Calculations on the band of the antisymmetric deformation of CH3 bonded to N (4 modes per cell) at the reacting site before the step SiMe3* → SiMe2* + Me* (earlier: SiMe3(NMe2) dissociates at its bond to NMe2) on bare Al(111) surface (supercell cross-section 1.1 nm²) with r²SCAN+rVV10 (remark: not checked against measurements) yield an I$_{IR}$ per cell (E ⊥ surface) of 5.0 km/mol.
Calculations on a calcium–fluorine defect pair ($\mathrm{Ca_{Hf}}$–$\mathrm{F_{i}}$) in monoclinic hafnium(IV) oxide in P2$_1$/c, No. 14 (μ$_{tot}$(q = -2) = 1 μB, μ$_{tot}$(q = -3) = 0 μB, q = -3 in a metastable atomic configuration) with DD-r²SCAN (remark: one charge is never the lowest (negative U)) yield a (−2/−3) level relative to the valence band maximum of 2.80 eV and a (−2/−3) level's depth below the conduction band minimum of 3.78 eV.
Calculations on gaseous InMe2(OMe) (name: methoxodimethylindium) with binary-encounter-Bethe (BEB) theory on G0W0 levels//ωB97X-D3(BJ) (remark: this method missed its lab check) yield a peak total electron-impact ionisation cross-section of 16.2 Å².
Calculations on SiFI3(ads) → SiI3(ads) + F(ads) on C54-TiSi2(131) (Si/Ti termination, a < b < c) with rev-vdW-DF2 (remark: this method missed its lab check; the path may rise further; it probably has a faster way to split; only an estimate, as no saddle converged) yield an E$_a$,app (from the gas-phase reactant) of -2.04 eV.
Calculations on Ga replacing Si near the interface of SiO$_2$ on the polar Al$_{0.25}$Ga$_{0.75}$N surfaces (SiO$_2$/Al$_{0.25}$Ga$_{0.75}$N interface #2 (N-polar, (000-1)), 5.8 Å on the amorphous SiO$_2$ side, bonded to 4 O) with HSE (remark: one site in one model; a metastable level; this method missed its lab check) yield a defect transition level (0/-1) above E$_V$ of Al$_{0.25}$Ga$_{0.75}$N of 0.71 eV, a thermodynamic transition level (0/-1), energy below the conduction band edge of Al$_{0.25}$Ga$_{0.75}$N of 3.01 eV, a thermodynamic charge-state transition energy (0/-1) measured from the valence band top of amorphous SiO$_2$ of 1.54 eV and an E$_{CBM}$(a-SiO$_2$) − ε(0/-1) of 5.93 eV.
With PBEsol on r²SCAN geometries, we obtain for interstitial Hf in amorphous W$_2$C (largest interstitial voids as initial sites, relaxed, arithmetic mean over sites) (remark: the same calculation in r2SCAN missed its lab check; a learned potential made the glass; the glass settled further at some sites; other atoms move most in some hops; single hops understate the barrier to diffusion) an E$_m$ of the easiest single hop of 3.52 eV.
Calculations on the recoil ejection of SiH from the surface of Si(111), with one H on each top Si atom (kick 50° from the outward normal at a random open azimuth to the group SiH as a whole, which has 3 Si-Si bonds to the surface and whose Si lies 1.50 Å below the highest atom, 1.15 nm² cell at 0 K) with r²SCAN (remark: Bader's method divides the host's own bonds unreliably) yield a net Bader charge of the kicked silicon atom prior to recoil of 0.66 e and an average QTAIM charge of the Si atoms directly bonded to it before the impulse of -0.03 e.
With r²SCAN, we obtain for an O atom (bonded to 3 In and 1 Zn; 2.70 Å from the defect) at an O vacancy (charge 0; the missing O was bonded to 3 In; nearest metals In at 1.7 Å, In at 1.9 Å, In at 2.0 Å, In at 3.6 Å and Zn at 3.7 Å) in amorphous InGaZnO_x (In/Ga/Zn molar ratio 3/1/1) (remark: such values missed their lab check; a learned potential made the glass) a ¹⁷O quadrupole coupling constant (C_Q) of 4.16 MHz and an EFG asymmetry parameter η of 0.21.
With r²SCAN+rVV10, we obtain for the reaction N-H* + MnCp2 → N-Mn(C5H5)* + CpH (first ligand exchange) on β-Si$_3$N$_4$(0001) bearing 6.0 NH$_2$ groups and 6.0 NH groups per nm² (periodic surface cell, 1.50 nm²) (remark: not checked against measurements) an overall reaction energy, from separated reactants to separated products of 0.30 eV, an E(separated products, best site found) − E(separated reactants) of -0.24 eV, a ΔE$_{rxn}$ from the separated reactants to the adsorbed products, prior to desorption of 0.10 eV and an energy cost of desorbing the gaseous product from the surface of 0.21 eV.
With r²SCAN-D4//ωB97X-D3(BJ), we obtain for the gas-phase dissociative ionization e⁻ + GaCp3 → GaCp2⁺ + Cp + 2 e⁻ (remark: not checked against measurements) a thermodynamic threshold (T = 0 K) of 8.28 eV.
Calculations on the Ag vacancy at the (111) coherent twin boundary in Ag (metallic silver) in Fm-3m, No. 225 with RPBE on rescaled r²SCAN geometries (VASP) (remark: not checked against measurements) yield a segregation energy at the site closest to the fault plane (negative = bound) of 0.001 eV.
With harmonic transition-state theory on RPBE//rev-vdW-DF2, we obtain for the reaction AlCl3* → AlCl2* + Cl* on Al-terminated θ-CuAl2(001) precovered with 2.2 acac per nm² (1.83 nm² cell, acac: acetylacetonate) (remark: the surface itself rearranges; the layer rearranges into a lower form than its reference; the saddle has no imaginary mode on a rigid slab; counts from the reactant's rearranged layer; the top may be too high, as its layer is in a higher form than the reactant's; may be too fast, as any rise to the separated fragments isn't counted) a decadic logarithm of the forward rate coefficient in s⁻¹ at 200 °C of 6.2, a decadic logarithm of the forward rate coefficient in s⁻¹ at 300 °C of 7.2 and a decadic logarithm of the forward rate coefficient in s⁻¹ at 400 °C of 8.0.